DFT results

Formula; System; Theory; Remark; Change in work function on coating [eV]
adsorbate-free Au(111) surface; ordered monolayer of the phosphonic acid C4H11O3P (R-PO(OH)2 → RPO3* + H2, R = butyl), 3.92 molecules/nm², 2 per cell; r2SCAN+rVV10 on rev-vdW-DF2 geometries; "this kind of calculation missed its lab check; such changes were mostly too negative; without the herringbone reconstruction"; 0.29